Simulation summary

RhAl [#221], Ga impurity, chemical-potential range limited by precipitation of the pure elements or by vacancies forming spontaneously, without other compounds as competing phases by RPBE on r²SCAN geometries (remark: the same calculation in r2SCAN missed its lab check; this route is in doubt) -> activation energy for Rh-vacancy-mediated diffusion at equilibrium under Rh-rich conditions, referenced to the most stable site 8.42 eV, equilibrium E_a for Rh-vacancy-assisted diffusion from the ground-state site, Al-rich 3.66 eV